Computed values

| Compound | Symmetry | Functional | Remark | Result |
|---|---|---|---|---|
| KRb3Sr4Bi4 | I4mm | PBEsol+D3(BJ) | - | hole effective mass m_h* harmonically averaged over directions 0.863 m_0 |
| Cu2ZnCl4 | P-42m | MS-B86bl | - | hole effective mass m_h* harmonically averaged over directions 2.348 m_0 |
| Sr5MgN2Sb2 | I4/mmm | r²SCAN | - | hole effective mass m_h* harmonically averaged over directions 0.200 m_0 |
| YCuSe2 | R-3m | PBEsol+U | - | hole effective mass m_h* harmonically averaged over directions 0.430 m_0; single-crystal elastic constant C11 58.81 GPa; single-crystal elastic constant C12 26.98 GPa; single-crystal elastic constant C13 44.44 GPa; single-crystal elastic constant C33 155.6 GPa |
| CaCdHgF6 | Imm2 | HSE | doubtful | hole effective mass m_h* harmonically averaged over directions 3.128 m_0 |
| SnSi4C5 | R3m | GGA-PBEsol | - | hole effective mass m_h* harmonically averaged over directions 0.589 m_0; G_VRH 151.2 GPa; isotropic Young's modulus in the Voigt–Reuss–Hill (VRH) scheme 361.4 GPa; single-crystal elastic constant C11 425.5 GPa; single-crystal elastic constant C12 93.45 GPa |
| MnSnF6 | Fm-3m | AM05 | not the ground state; doubtful | hole effective mass m_h* harmonically averaged over directions 1.834 m_0 |
| SrYNO | P4/mmm | SCAN | - | hole effective mass m_h* harmonically averaged over directions 0.363 m_0 |
| SrPb2O2F2 | C2/m | r2SCAN+rVV10 | doubtful | hole effective mass m_h* harmonically averaged over directions 1.883 m_0 |
| RbAgTe | P-6m2 | LDA | - | hole effective mass m_h* harmonically averaged over directions 0.241 m_0; G_VRH 17.35 GPa; isotropic Young's modulus in the Voigt–Reuss–Hill (VRH) scheme 44.15 GPa; single-crystal elastic constant C11 85.39 GPa; single-crystal elastic constant C12 42.44 GPa |
| LaY3Se8 | Cm | GGA-PBEsol | - | hole effective mass m_h* harmonically averaged over directions 0.919 m_0; G_VRH 19.92 GPa; isotropic Young's modulus in the Voigt–Reuss–Hill (VRH) scheme 53.94 GPa; maximum zone-centre vibrational frequency of the computational cell 272.7 cm^-1; Poisson's ratio from the Hill-averaged bulk and shear moduli 0.354; longitudinal acoustic velocity (polycrystalline average) 4.036 km s⁻¹ |
| Mg3CdO4 | C2/m | HLE17 | - | hole effective mass m_h* harmonically averaged over directions 1.445 m_0 |